DFT results

We ran LDA on monoclinic SrCaCo₄Ga₂B₂ in C2 (remark: doubtful: it includes the strain energy of another functional's geometry) and found that its alloy formation enthalpy from the F222 parent compounds SrCaCo₄Ga₄ and SrCaCo₄B₄ is 108.0 meV per atom.